Calculated properties

CaLiP (P63/mmc), on the lattice of SrLiP by SCAN+rVV10 → calculated band gap 1.82 eV